Calculated properties

compound; space group; case; theory; remark; result
zirconium tin selenide Zr2Sn3Se10; C2/m, monoclinic; -; LDA; -; density of states within about 0.4 eV of the Fermi energy 0.169 states/eV per atom
indium bismuth selenide InBiSe2; Pm, monoclinic; -; LDA; -; density of states within about 0.4 eV of the Fermi energy 0.384 states/eV per atom
NbMoC2; P-62m; -; HSEsol; doubtful: the average over energy may be far from the value at the Fermi level itself, and can even change the other way; density of states within about 0.4 eV of the Fermi energy 0.475 states/eV per atom
TiCr2AlC2; P63/mmc; at 5 GPa; OFR2; -; "density of states within about 0.4 eV of the Fermi energy 0.553 states/eV per atom; spin polarization near EF 30.52 %; largest local magnetic moment (spin contribution) 1.084 Bohr magnetons"
magnesium copper oxide MgCu2O3; Pmmn, orthorhombic; +0.5% uniaxial deformation along [100]; optPBE-vdW; doubtful: the average over energy may be far from the value at the Fermi level itself, and can even change the other way; density of states within about 0.4 eV of the Fermi energy 0.388 states/eV per atom
intermetallic ZrTi2Pd5; Imm2, orthorhombic; -; r²SCAN; -; density of states within about 0.4 eV of the Fermi energy 0.656 states/eV per atom
intermetallic Rh3Ni3Ru2Al8; P4/mmm, tetragonal; +1% equibiaxial strain in (001); HISS; -; "density of states within about 0.4 eV of the Fermi energy 0.217 states/eV per atom; strain energy Es 3.047 meV per atom; average of the two in-plane principal stresses (tension taken as positive) 3.866 GPa"
neptunium disilicide; C2/c, monoclinic; +3% (010) biaxial strain, out-of-plane dimension fixed; N12; -; "density of states within about 0.4 eV of the Fermi energy 1.695 states/eV per atom; largest local magnetic moment (spin contribution) 3.558 Bohr magnetons"
silver bismuth fluoride AgBi2F8; C2/m, monoclinic; 5 GPa; mBEEF; -; density of states within about 0.4 eV of the Fermi energy 0.330 states/eV per atom
intermetallic Ta6CrOsRu4; Immm, orthorhombic; in the unit cell of V6CrOsRu4; HSE06; -; density of states within about 0.4 eV of the Fermi energy 0.474 states/eV per atom
yttrium indium oxide Y4In2O; P2_1/m, monoclinic; +2% (001) biaxial strain, out-of-plane dimension fixed; PBEsol; -; "density of states within about 0.4 eV of the Fermi energy 0.696 states/eV per atom; strain energy Es 7.516 meV per atom; average of the two in-plane principal stresses (tension taken as positive) 2.368 GPa"
C6Mo2Si3Ta; P3m1, trigonal; -; TASK; -; density of states within about 0.4 eV of the Fermi energy 0.377 states/eV per atom
Zr3TiSb4; P-6m2; P-6m2 order with 0% unlike pairs; HSE06; -; density of states within about 0.4 eV of the Fermi energy 0.429 states/eV per atom
intermetallic Zr2CrHf2Mn; Cmcm, orthorhombic; in the unit cell of Zr2CrTi2Mn; r²SCAN; -; density of states within about 0.4 eV of the Fermi energy 0.936 states/eV per atom
C4N5Se3; P-1, triclinic; +2% equibiaxial strain in (001); r2SCAN+D3(BJ); doubtful: the average over energy may be far from the value at the Fermi level itself, and can even change the other way; density of states within about 0.4 eV of the Fermi energy 0.194 states/eV per atom
FeP3O7; C2221; -; PBEsol; "not the ground state; doubtful"; density of states within about 0.4 eV of the Fermi energy 0.410 states/eV per atom